DFT results

Within mBEEF, NaCaAs (space group F-43m, #216) is found to have a formation energy of -1.00 eV per atom.

NiWF<sub>6</sub> (space group R-3, #148) was studied in DFT (r2SCAN), where its largest local magnetic moment (spin contribution) equals 1.683 Bohr magnetons.

TlNaAg<sub>2</sub>Se<sub>2</sub> (space group P-3m1, #164) was studied in PET-MAD-S 1.6 (machine-learned potential), where its formation energy equals -0.52 eV per atom.

ordered Sc<sub>0.5</sub>In<sub>0.5</sub>N (space group R3m, #160) (+1.5% uniaxial strain along [0001], other dimensions held) was studied in r²SCANh, where its computed energy band gap equals 2.14 eV.

VIrSb (space group F-43m, #216) (at 2.5 GPa) was studied in DFT (LDA), where its lowest optical phonon frequency at Γ (imaginary shown as negative) equals 209.2 1/cm.

Ni5AuSn6 (space group R-3) (-1.5% biaxial strain in the (0001) plane) was studied in vdW-DF-cx, where its density of states within about 0.4 eV of the Fermi energy equals 0.481 states/eV per atom.

AgCuAsO<sub>4</sub> (space group I-4, #82) was studied in r²SCAN+D3(BJ), where its harmonic average of the effective mass of holes over crystal directions equals 1.270 m_e and its largest local magnetic moment (spin contribution) equals 0.655 Bohr magnetons.

Within MVS, Ti<sub>2</sub>AlN (space group R3m, #160) is found to have a density of states within about 0.2 eV of the Fermi energy of 0.425 states/eV per atom and a mean Fermi speed of 3.952 10⁵ m/s.

La<sub>2</sub>Y<sub>2</sub>GePTe<sub>2</sub> (space group P2/m, #10) was studied in PET-OMat-S (machine-learned potential), where its formation energy equals -1.43 eV per atom.

Within hybrid DFT (HSE06), Ca<sub>2</sub>InSn (space group P4/mmm, #123) (remark: doubtful) is found to have a mean Fermi speed of 7.694 10⁵ m/s.

Within DFT-PBEsol, ordered Mg<sub>0.2</sub>Hg<sub>0.8</sub>S<sub>0.2</sub>Se<sub>0.2</sub>Te<sub>0.6</sub> (space group Cm, #8) is found to have a formation energy of -0.35 eV per atom.

Measurements on Zn (P63/mmc) find a resistivity of 5.92 μΩ cm (hcp, 293 K). hexagonal close-packed zinc (started as Cmcm) was studied in DFT-PBEsol, where its electrical resistivity at 300 K equals 5.5 micro-ohm cm.

Within r²SCAN+rVV10, Mn<sub>3</sub>HgTe<sub>4</sub> (space group P1, #1) (+3% uniaxial strain along [010]) is found to have a net spin moment of 0.00 Bohr magnetons per atom.

ScTaAl<sub>4</sub> (space group F-43m, #216) was studied in PET-OMat-S (machine-learned potential), where its Hill shear modulus equals 87.33 GPa, its VRH Young's modulus equals 209.3 GPa, its c<sub>11</sub> equals 240.4 GPa, its c<sub>12</sub> equals 53.27 GPa, its c<sub>44</sub> equals 83.39 GPa and its Poisson's ratio (Voigt–Reuss–Hill average) equals 0.198.

Within DFT (r2SCAN), HfTiSi2O8 (space group C222) (-1.5% uniaxial strain along [010]) is found to have a longest Hf–neighbour distance in the first coordination sphere of 2.102 Å and an average Poisson strain of 0.483 %.

Within SG4, AuAlS<sub>2</sub> (space group I4/mcm, #140) (remark: without LO-TO splitting) is found to have a highest Γ-point phonon frequency of 486 1/cm.